First-principles data

Mg$_3$InSn$_4$ [P4/mmm] by r2SCAN → interband contribution to ε$_2$ at 3 eV 11, interband contribution to ε$_2$ at 5 eV 1.9
HfNi$_4$ [P4/mmm] by r2SCAN → volume per atom 12 Å3/atom
Pd$_2$CuAl [I4/mmm] by r2SCAN → worst-axis resistivity scaling figure of merit ρ$_0$ × λ 14.3 ×10⁻¹⁶ Ω m²
Sr$_3$Rh$_7$Si$_2$ [R$\bar{3}$m] by r2SCAN → real relative permittivity (n² − k²) at 633 nm -9.5, imaginary part of the dielectric function at 633 nm 17
MnTi(PO$_4$)$_2$ [R3] by r²SCAN+U shifted to the HSE06 gap → n$_∞$ 1.82, optical permittivity ε$_{opt}$ 3.33, RI at 589 nm 1.89, Δn (long-wavelength limit) 0.023, birefringence value (Δn) at λ = 589 nm 0.022, direct absorption edge (α = 1 μm⁻¹) 2.58 eV
SrLaRu2Si2 [P4mm] by r2SCAN → plasma energy ħω_p 2.67 eV, root mean square (RMS) electron velocity on the Fermi surface 3.18 ×10⁵ m/s, product of resistivity and mean free path 23.5 ×10⁻¹⁶ Ω m², ħω_p,min 2.56 eV, maximum plasma frequency 2.88 eV, product of resistivity and electron mean free path along the most favourable axis 19.7 ×10⁻¹⁶ Ω m²
KNaPa$_2$S$_5$ [I4/mcm] by HSE06 → largest absolute integrated magnetization in any Pa atomic sphere 0.85 μ_B
BaNiRu$_2$O$_8$ [C2/m] by r²SCAN+U → electron density-of-states effective mass 3.7 m_0, CB effective density of states at room temperature 1.8e+20 per cm³, energy of the next same-spin conduction band above the lowest conduction band 0.06 eV, effective hole mass 6.8 m_0, hole DOS mass m$_{dh}$ 6.1 m_0, valence band effective density of states N$_v$ at room temperature 3.8e+20 per cm³
La$_5$RhGe$_2$ [Pbam] by r2SCAN → worst-axis resistivity scaling figure of merit ρ$_0$ × λ 87.7 ×10⁻¹⁶ Ω m², charge-current spin polarization P$_j$ -3 %
TaSe2Br2 [P-1] by r²SCAN+rVV10 → mean Ta Bader volume 13.2 Å^3, mean Se Bader volume 27.0 Å^3, mean Br Bader volume 31.1 Å^3
La2NiPd3Al2 [P3m1] by r2SCAN → minimum nickel–aluminum bond distance d$_{min}$ 2.55 angstrom, minimum palladium–aluminum bond distance d$_{min}$ 2.59 angstrom, minimum lanthanum–nickel bond distance d$_{min}$ 2.90 angstrom, minimum lanthanum–palladium bond distance d$_{min}$ 2.97 angstrom
BaRh$_4$Se$_8$ [C2/m] by r²SCAN shifted to the HSE06 gap → n$_∞$ 3.89, optical permittivity ε$_{opt}$ 15.1, RI at 589 nm 4.78, Δn (long-wavelength limit) 0.052, birefringence value (Δn) at λ = 589 nm 1.086, direct absorption edge (α = 1 μm⁻¹) 1.35 eV